DFT results

* Sr2SiGeH12 (R-3m): TASK effective mass of electrons 0.35 mₑ
* monoclinic Sn2Ge4Te3S3 (#6): PBEsol (remark: doubtful: the gap is so narrow that the bands may be inverted) effective mass of electrons 0.14 mₑ
* trigonal LaLi2NaP2 (#164): r²SCAN effective mass of electrons 0.49 mₑ
* triclinic Re2SSe2Te (#2), atomically thin sheet, 2 ML: HISS effective mass of electrons 1.82 mₑ
* trigonal TlScGeCl6 (#149): GLLB-SC (remark: doubtful) effective mass of electrons 4.07 mₑ
* Sb4P2TeS3 (Cm): r2SCAN+D3(BJ) (remark: doubtful: the gap is so narrow that the bands may be inverted) effective mass of electrons 0.13 mₑ
* monoclinic Al6PAs5 (#5): HSE06 effective mass of electrons 0.30 mₑ
* 9R-barium germanate: r²SCAN effective mass of electrons 0.34 mₑ